Compound & Symmetry & Theory & Calculated width of the largest electronic gap close to E$_{F}$ [eV] & Calculated HOMO-LUMO gap [eV] \\
\hline
In$_{17}$AlAs$_{18}$ & R3m, #160 & DFT-HSE06 & 0.535 & 0.535 \\
RbBe2F5 & C2 & DFT-PBEsol & 7.236 & 7.236 \\